{"compound": "dissociation of AlH(CH3)2* into AlH(CH3)* and CH3* on the Al-terminated RuAl(100) slab precovered by PF3 at 1.9 per nm²", "system": "lateral cell area: 1.07 nm²", "method": "optB88-vdW//rev-vdW-DF2", "remark": "the same calculation in rev-vdW-DF2 missed its lab check on clean surfaces' barriers; it may split as it lands", "activation barrier from the adsorbed reactant [eV]": 0.78}
{"compound": "amorphous phase of In-Ga-Zn-O with 10:1:1 cation stoichiometry", "system": "Ga atom (bonded to 5 O; 3.20 Å from the defect) at an O vacancy (charge 0; the missing O was bonded to 2 Ga and 1 Zn; nearest metals Ga at 1.5 Å, Ga at 1.7 Å, Zn at 2.1 Å, Ga at 3.2 Å and In at 3.5 Å)", "method": "LAK on r²SCAN geometries", "remark": "such values missed their lab check; a learned potential made the glass; it may ionize in a larger cell", "quadrupole coupling C_Q of ⁷¹Ga [MHz]": 22.9}
{"compound": "amorphous Ga-Zn oxide (Ga:Zn = 2:1)", "system": "O atom (bonded to 3 Ga; 3.01 Å from the defect) at an O vacancy (charge 0; the missing O was bonded to 2 Ga and 1 Zn; nearest metals Ga at 1.5 Å, Ga at 1.6 Å, Zn at 1.6 Å, Zn at 3.7 Å and Ga at 3.8 Å)", "method": "r²SCAN", "remark": "not checked against measurements; a learned potential made the glass; with the core hole its sign may differ", "initial-state O 1s binding-energy shift (relative to its element's mean in the defect-free film) [eV]": -0.57, "initial-state O 1s binding-energy shift (relative to the same atom without the defect) [eV]": 0.12}
{"compound": "monoclinic ZrO2", "space_group": "P21/c", "system": "Pt on Zr's site, net spin 1 μB at charge +1 and 0 μB at charge 0", "method": "DD-r²SCAN", "remark": "the host also self-traps holes; from an extrapolated curve; such barriers missed their lab check, and real ones can be far lower", "classical capture barrier from the configuration-coordinate curves (hole capture at charge 0) [eV]": 0.04}
{"compound": "one Al adatom on strained Cu(110) (εxx = εyy = +3%)", "method": "transition-state theory on r²SCAN+rVV10", "remark": "not checked against measurements; the adatom is metastable, as it's lower once it enters or rearranges the surface; only a scale, as the barrier is under 3 kT", "rate per path of hopping in the easiest direction (400 °C) [s⁻¹]": 2e+11}
{"compound": "MoSSe homobilayer with atomic sequence S-Mo-Se-Se-Mo-S from the bottom, stacked midway between AbA BcB and AbA CaC", "system": "with +4% biaxial strain applied, stacking notation starts at the bottom, capitals mark anions", "method": "r²SCAN+rVV10", "remark": "not checked against measurements", "energy relative to AbA BcB stacking [meV per unit cell]": 16.09, "interlayer spacing between the facing atomic planes [Å]": 3.349}
{"compound": "HfSiO4", "space_group": "I41/amd", "system": "interstitial Pt, in the lowest form on its migration path", "method": "r²SCAN", "remark": "not checked against measurements", "relaxation volume (charge +2, Fermi level at the valence band top) [Å³]": 12.7, "relaxation volume (charge +2, Fermi level at the conduction band bottom) [Å³]": 20.6}
{"compound": "Ge(001)-(2×1) with no spectator adsorbates around the reaction site", "system": "reaction CH3* → CH2* + H* (decomposition of an adsorbed fragment; the group's H moves to a surface Ge atom that is three or more bonds from its site) at the two atoms of one dimer (Ge-CH3 and Ge-H), lateral cell area of 2.56 nm²", "method": "HSE06-D3(BJ)//r²SCAN+rVV10", "remark": "not checked against measurements", "reaction energy (to the product, at the best site found) [eV]": 0.82}